Calculated properties

crystal  space group  theory  ΔEf [eV atom⁻¹]
KBi2  C2/m  r2SCAN+rVV10  -0.32